{"compound": "α-cristobalite SiO2(101), 4.9 ≡Si–OH per nm²", "system": "one impact of a neutral 25 eV Ar atom, incident along the normal, aimed at a point 0.1 Å from the highest Si atom, on a line that passes 0.87 Å from O at the top and 1.68 Å from H 0.1 Å above the top, slab at 0 K, depths below the host's highest atom, negative above it", "method": "r2SCAN molecular dynamics", "remark": "one trajectory, not a mean", "depth of the projectile (at 1.2 fs) [Å]": -3.19, "depth of the projectile (at 7.1 fs) [Å]": -2.54, "depth of the projectile (at 13 fs) [Å]": -1.90, "depth of the projectile (at 20.4 fs) [Å]": -1.18, "depth of the projectile (at 28.4 fs) [Å]": -0.60, "depth of the projectile (at 39.4 fs) [Å]": -0.05}
{"compound": "p(2×2)-reconstructed clean Si(100) with buckled dimers", "system": "one impact of a neutral 25 eV Xe atom, incident perpendicular to a 0 K slab, targeted 0.1 Å from the uppermost Si atom, undeflected path passing 0.10 Å from a top Si atom and 1.82 Å from one 1.4 Å below the top, depths positive below and negative above the uppermost host atom", "method": "r2SCAN molecular dynamics", "remark": "the slab is thin for this impact; one trajectory, not a mean", "depth of the projectile (at 1.3 fs) [Å]": -4.17, "depth of the projectile (at 11.6 fs) [Å]": -3.55, "depth of the projectile (at 22.4 fs) [Å]": -2.90, "depth of the projectile (at 33.4 fs) [Å]": -2.25, "depth of the projectile (at 45.1 fs) [Å]": -1.61, "depth of the projectile (at 47.6 fs) [Å]": -1.48}